Simulation summary

## Zr2TaB6 (P6/mmm)
a learned potential, quasi-harmonic to first order, on a structure that the potential relaxed and DFT didn't results
mean linear thermal expansion at 300 K by a learned potential: 5.1 10⁻⁶/K
mean linear thermal expansion from 300 to 1000 K by a learned potential: 6.8 10⁻⁶/K
mean Grüneisen parameter at 300 K by a learned potential: 1.49
thermal pressure coefficient at 300 K by a learned potential: 4.05 MPa/K
thermal expansion along a at 300 K by a learned potential: 4.2 10⁻⁶/K
thermal expansion along b at 300 K by a learned potential: 4.2 10⁻⁶/K

## rhombohedral molybdenum triboride (No. 166)
a learned potential, quasi-harmonic to first order, on a structure that the potential relaxed and DFT didn't results
mean linear thermal expansion at 300 K by a learned potential: 4.1 10⁻⁶/K
mean linear thermal expansion from 300 to 1000 K by a learned potential: 5.8 10⁻⁶/K
mean Grüneisen parameter at 300 K by a learned potential: 1.25
thermal pressure coefficient at 300 K by a learned potential: 3.31 MPa/K
thermal expansion along a at 300 K by a learned potential: 3.3 10⁻⁶/K
thermal expansion along b at 300 K by a learned potential: 3.3 10⁻⁶/K

## FeB-type hafnium monosilicide
a learned potential, quasi-harmonic to first order, on a structure that the potential relaxed and DFT didn't results
mean linear thermal expansion at 300 K by a learned potential: 7.3 10⁻⁶/K
mean linear thermal expansion from 300 to 1000 K by a learned potential: 7.9 10⁻⁶/K
mean Grüneisen parameter at 300 K by a learned potential: 1.58
thermal pressure coefficient at 300 K by a learned potential: 3.41 MPa/K
thermal expansion along a at 300 K by a learned potential: 7.5 10⁻⁶/K
thermal expansion along b at 300 K by a learned potential: 7.9 10⁻⁶/K

## Ti2S (Pnnm)
a learned potential, quasi-harmonic to first order, on a structure that the potential relaxed and DFT didn't results
mean linear thermal expansion at 300 K by a learned potential: 9.2 10⁻⁶/K
mean linear thermal expansion from 300 to 1000 K by a learned potential: 10.2 10⁻⁶/K
mean Grüneisen parameter at 300 K by a learned potential: 1.67
thermal pressure coefficient at 300 K by a learned potential: 4.11 MPa/K
thermal expansion along a at 300 K by a learned potential: 7.9 10⁻⁶/K
thermal expansion along b at 300 K by a learned potential: 10.3 10⁻⁶/K
measured: Ti2S (η): linear thermal expansion coefficient = 10.5 10⁻⁶/K (293 K)